DFT results

Task: estimate the RPBE//rev-vdW-DF2 result for dissociation of adsorbed SiH2I2 into adsorbed SiH2I and adsorbed I on Ni-terminated δ-Ni2Si(100), axes ordered b < a < c, at a CO precoverage of 5.7 nm⁻² (periodic surface cell of 1.05 square nanometres) (remark: the layer rearranges into a higher form than its reference, and a lower one may exist).
Answer: reverse activation energy relative to the separately adsorbed products 1.24 eV, transition-state energy referenced to the vapour-phase reactant 0.54 eV and difference in gas-referenced transition-state energy between the covered and clean surfaces (covered − clean) 1.63 eV

Q: What does r2SCAN meta-GGA give for an O atom (neighbours Ga at 1.82 Å (which has 4 O), Zn at 1.97 Å (4 O), In at 2.19 Å (5 O)) in amorphous multicomponent oxide with In, Ga and Zn cations in a mole ratio of 2:1:3 (quenched sample no. 4, free of defects) (remark: not checked against measurements; a learned potential made the glass)?
A: The initial-state chemical shift of the O 1s binding energy from its mean in the defect-free film is -0.08 eV.

Task: estimate the HISS + one-dimensional multiphonon theory with HSE06 coupling result for Ge on Si's site next to S on Si's site in diamond cubic Si (Fd-3m) (net spin 1 μB at charge +1 and 0 μB at charge 0) (remark: other routes probably dominate; such values missed their lab check badly, and real capture can be far faster).
Answer: electron capture cross section by direct multiphonon emission at 300 K for the defect in charge state +1 6.7e-15 cm²

Q: What does r²SCAN-D4//ωB97X-D3(BJ) give for the gas-phase dissociative ionization e⁻ + MnCp(CO)2(NH3) → MnCp(CO)2⁺ + NH3 + 2 e⁻ (remark: not checked against measurements; a ground state's spin is unsure)?
A: The thermochemical onset at 0 K is 8.32 eV.